r2SCAN+D3(BJ)-ATM predicts that CsCN (Pmmn) has a static dielectric constant ε<sub>0</sub> of 4.8.

PBEsol gives Cs<sub>2</sub>AlGaF<sub>8</sub> (I4/mmm, tetragonal) a static dielectric constant ε<sub>0</sub> of 8.2.

r²SCAN predicts that CsHS (P2<sub>1</sub>/m, monoclinic) (at the lattice parameters of CsHSe) has a static dielectric constant ε<sub>0</sub> of 7.8.

r²SCAN predicts that RbInBr<sub>3</sub> (Imm2, orthorhombic) has a static dielectric constant ε<sub>0</sub> of 5.5.